First-principles data

## C<sub>6</sub>H<sub>4</sub>BrNO<sub>2</sub>Pb (C2/c, #15)
r2SCAN+rVV10 shifted to the HSE06 gap results
energy at which direct absorption first reaches 1 per micrometre: 3.82 eV
calculated absorption onset relative to the band gap: 0.08 eV
energy at which direct absorption first reaches 10 per micrometre: 4.59 eV
coefficient of direct absorption for 589 nm light: 0.00 per μm
limiting efficiency of a 0.5-micrometre-thick solar cell based on the direct absorption spectrum: 0.2 %

## Ca-Pd-Sn compound CaPdSn (P-62m, #189)
r²SCAN results
reflectance (λ = 450 nm): 48 %
reflectance (λ = 550 nm): 55 %
reflectance (λ = 633 nm): 55 %
reflectance (λ = 650 nm): 56 %

## NiSn(PO<sub>4</sub>)<sub>2</sub> (P2<sub>1</sub>/m, #11)
r2SCAN+U results
maximum spin moment within an atomic sphere: 1.72 μB

## ThRuAsN (P4/nmm, #129)
r²SCAN results
density of states at the Fermi level: 0.25 per eV per atom

## NbBr2F2 (Immm)
r2SCAN+rVV10 results
volume: 21.3 Å3/atom

## C<sub>26</sub>H<sub>40</sub>O<sub>2</sub> (P-1, #2)
HSE results
calculated E<sub>gap</sub>: 3.81 eV

## magnesium nickel nitride (MgNiN) (P4/mmm, #123)
HSE results
magnitude of the largest Ni magnetic moment within atomic spheres: 0.80 μB
magnitude of the largest N magnetic moment within atomic spheres: 0.15 μB

## rubidium samarium holmium telluride (Rb<sub>3</sub>SmHo<sub>2</sub>Te<sub>6</sub>) (C2/m, #12)
r2SCAN+rVV10 results
m<sub>e</sub>* along b: 0.42 m0
electron effective mass along [100]: 0.42 m0
electron effective mass perpendicular to the ab plane: 0.72 m0

## barium copper silicide (Ba<sub>4</sub>Cu<sub>2</sub>Si<sub>21</sub>) (Ama2, #40)
r²SCAN results
Ba 5p PDOS per atom integrated over occupied states: 6.0
occupied Ba 5p band centre relative to E<sub>F</sub>: -14.49 eV
Cu 3d PDOS per atom integrated over occupied states: 9.7
occupied Cu 3d band centre relative to E<sub>F</sub>: -3.66 eV
Si 3p PDOS per atom integrated over occupied states: 3.0
occupied Si 3p band centre relative to E<sub>F</sub>: -4.25 eV

## Tl<sub>2</sub>GeOS<sub>2</sub> (P-1, #2)
r2SCAN+rVV10 results
energy separation between the two highest valence bands: 0.18 eV

## C18H18N2S2 (Cc)
r2SCAN+rVV10 results
C 2p PDOS per atom integrated over occupied states: 2.8
occupied C 2p band centre relative to the VBM: -5.03 eV
H 1s PDOS per atom integrated over occupied states: 0.7
occupied H 1s band centre relative to the VBM: -6.08 eV
N 2p PDOS per atom integrated over occupied states: 3.5
occupied N 2p band centre relative to the VBM: -5.98 eV

## BiH4Cl (P21/m)
r2SCAN+rVV10 results
electron effective mass along [100]: 0.061 m0
m<sub>e</sub>* along b: 1.4 m0
electron effective mass perpendicular to the ab plane: 9.9 m0

## LaOsGeSi (P2<sub>1</sub>/m, #11)
r²SCAN results
Drude plasma frequency: 3.28 eV
root mean square (RMS) electron velocity on the Fermi surface: 4.67 ×10⁵ m/s
product of resistivity and mean free path: 23.4 ×10⁻¹⁶ Ω m²
smallest principal plasma frequency: 2.67 eV
largest intraband plasma frequency: 3.75 eV
ρ × λ (best axis): 19.8 ×10⁻¹⁶ Ω m²

## nickel aluminum germanide (Ni<sub>8</sub>AlGe<sub>2</sub>) (Immm, #71)
r²SCAN results
Ni–Ge nearest-neighbor distance: 2.36 angstrom
Ni–Al nearest-neighbor distance: 2.47 angstrom
shortest Ni–Ni distance: 2.47 angstrom

## Rb2WOCl5 (I4mm)
r2SCAN+U+rVV10 results
average spin moment per W atom including induced moments: 1 μB

## magnesium ruthenium gallium phosphide (Mg<sub>2</sub>Ru<sub>5</sub>GaP<sub>2</sub>) (P4/mbm, #127)
r²SCAN results
lightness (L*): 73
a*: -5
CIELAB b* (+ yellow, − blue): 6
C*<sub>ab</sub>: 8